First-principles data

Compound; System; Method; Remark; N Bader charge (ground state) [e]; QTAIM charge of N in the presence of the core hole, including the hole's charge [e]; Core-hole-induced increase in the adsorbate's Bader electron count (overestimates CT); Range of initial-state N 1s core-level shifts among like atoms (max − min) [eV]
β-Si₃N₄ (0001) facet functionalized with NH₂ at 6.0/nm² and NH at 6.0/nm²; "N atom (in C9H17HfN2; bonded to 2 C and Hf; accepting an H bond from N; one of 2 alike) of the adsorbed product of the step N-H* + HfCp(NMe2)3 → N-Hf(C5H5)(NMe2)2* + HNMe2, coverage 0.67 × 10¹⁴ cm⁻²"; r2SCAN on r2SCAN+rVV10 geometries; the product may have lower forms; -1.31; -1.20; 0.14; 0.05